Task: estimate the r2SCAN+rVV10 result for Ba2Mg3O5 (space group Pmmn).
Answer: ΔEf -2.9 eV/atom